DFT results

Within LDA, KPbF3 (Pmmn) (remark: doubtful) is found to have an electron effective mass of 0.75 m_e.